Simulation summary

* Ti2AlC in P63/mmc, Fe migration by the vacancy mechanism, on Al's site, paired with a vacancy of Al: DFT (r2SCAN) QTAIM charge of Fe in the ground-state configuration -1.06 e, m_Fe, lowest-energy state 2.92 Bohr magnetons, relaxation volume Ω<sub>rel</sub> of the lowest-energy state -2.4 Å^3, d<sub>min</sub>(Fe-Al) in the lowest-energy configuration 2.77 Å, d<sub>min</sub>(Fe-Ti) in the lowest-energy configuration 2.78 Å
* hexagonal Ti<sub>3</sub>SiC<sub>2</sub> in P6<sub>3</sub>/mmc, vacancy-mediated migration of Fe, on Si's site, paired with a vacancy of Si: DFT (r2SCAN) Bader charge on Fe at the saddle point -0.53 e, local magnetic moment on Fe in the transition state 2.78 Bohr magnetons, defect relaxation volume in the saddle-point configuration 3.9 Å^3, nearest iron-titanium distance at the transition state 2.67 Å, nearest iron-silicon distance at the transition state 2.82 Å
* orthorhombic RhSi in Pnma, interstitial Fe (Fe<sub>i</sub>) diffusion, axes b < a < c: DFT (r2SCAN) QTAIM charge of Fe in the ground-state configuration -0.45 e, m_Fe, lowest-energy state 2.00 Bohr magnetons, relaxation volume Ω<sub>rel</sub> of the lowest-energy state 14.5 Å^3, d<sub>min</sub>(Fe-Si) in the lowest-energy configuration 2.14 Å, d<sub>min</sub>(Fe-Rh) in the lowest-energy configuration 2.45 Å